Compound  Symmetry  Functional  Remark  Total magnetic moment per atom [μB per atom]
Cs2PdPt2S4  Fmmm  r2SCAN+rVV10  -  0.00
Tl2Cu2SiS4  Ccce  r2SCAN+rVV10  -  0.00
Y2Ni2Ga  Immm  r2SCAN  -  0.00
ullmannite-type NiSbSe  -  r2SCAN+rVV10  -  0.00
LiPN2  Pna21  r2SCAN  -  0.00
cubic VN  -  r2SCAN+rVV10  -  0.00
Rb2CdSiO4  I-4  r2SCAN  -  0.00
CsLaPt4  R-3m  r2SCAN+rVV10  -  0.00
LuOsGe  P-62m  r2SCAN  -  0.00
Na3Dy5Cl18  Pm  r2SCAN  4f moments left out  0.00
ThTa9  P4/nmm  r2SCAN  -  0.00
FeVO4  Cmcm  r2SCAN+U  -  0.00